Calculations on Hf3VFe4 (space group P4/mmm) with r²SCAN (remark: doubtful) yield a ΔEf of -0.08 eV atom⁻¹.
With GGA-PBEsol, we obtain for SbGaCl6 (space group C2, monoclinic) (remark: doubtful: it includes the strain energy of another functional's geometry) a ΔEf of -1.05 eV atom⁻¹.
With GGA-PBEsol, we obtain for scandium oxide (space group R-3c, rhombohedral) a ΔEf of -3.61 eV atom⁻¹. As measured, Sc2O3 (Ia-3) has a formation enthalpy of -1909.9 kJ/mol (298 K).
With HSE, we obtain for Sn2SbTe2Se (space group Pm) (remark: doubtful: it includes the strain energy of another functional's geometry) a ΔEf of -0.16 eV atom⁻¹.
With GGA-PBEsol, we obtain for Mg3Ag2P2Te (space group P4/mmm, tetragonal) a ΔEf of -0.32 eV atom⁻¹.
With PET-OMat-S (machine-learned potential), we obtain for KCo2S2 (space group I4/mmm) (remark: doubtful: it relaxed to a cell whose proportions differ from the given one's by over 8%) a ΔEf of -0.64 eV atom⁻¹.
Calculations on AgAu2PSe4 (space group I-42m, tetragonal) with HSE yield a ΔEf of -0.05 eV atom⁻¹.
With rVV10, we obtain for Bi2Se3S (space group Cm) a ΔEf of -0.32 eV atom⁻¹.